Calculated properties

* TaIrO4 in Pmn21, La at the Ta position (LaTa), substitution level 1/4: DFT (PBE) electronic density of states near the Fermi level (within about 0.4 eV) 0.269 states/eV per atom
* TiVWN3 in Amm2: DFT-LDA (remark: doubtful: it includes the strain energy of another functional's geometry) formation energy per atom -1.66 eV per atom
* Ru3RhAl4 in Im-3m: DFT-LDA electronic density of states near the Fermi level (within about 0.4 eV) 0.630 states/eV per atom
* ordered AlAs0.5P0.5 in P-4m2: rev-vdW-DF2 enthalpy of mixing ΔH_mix from the F-43m end members AlAs and AlP 8.438 meV atom⁻¹
* BiSb2AsSeTe5 in Cm: r²SCAN+D3(BJ) enthalpy of mixing ΔH_mix from the Cm end members BiSb3SeTe5 and BiAs3SeTe5 17.29 meV atom⁻¹
* InSbSe3, sheet: DFT (PBEsol) unit-cell edge length a 3.989 Å, lattice constant b 6.902 Å, average nearest-neighbor distance ⟨d_NN⟩ 2.753 Å, thickness t measured between outermost atomic centres 6.529 Å, average distance from Se to its 3 nearest neighbors 2.783 Å
* hcp Lu, (0001)-oriented surface, t_film = 10.7 Å: DFT-LDA calculated energy gap 0.00 eV; vs experiment: bulk Lu (P63/mmc): band gap = 0 eV (a metal, no gap)
* WMoSe2Te2 in P3m1, neutral Mo-on-Te antisite (MoTe) (next to 3 W), 24-atom host supercell: DFT (PBE) cell spin magnetic moment 2 Bohr magnetons, largest local magnetic moment (spin contribution) 1.595 Bohr magnetons